Simulation summary

Task: estimate the r2SCAN meta-GGA result for the triclinic Bi12 O28 Re1 Rh1 Ta2(011) surface (P1).
Answer: specific surface energy 0.51 J/m2

Q: What does r2SCAN meta-GGA give for orthorhombic F7 Ga1 Sn1 (Imma)?
A: The calculated density is 4.00 g/cc, the energy above the convex hull of competing phases is 18 meV per atom and the E_coh is 4.09 eV/atom.

Task: estimate the r2SCAN+rVV10 result for monoclinic Ga1 O14 P4 V1 (P21).
Answer: magnetization M 0.00 μB per atom

Q: What does revTPSS give for orthorhombic B1 C2 Ta3 (Cmcm)?
A: The formation energy from the elements is -0.77 eV/atom.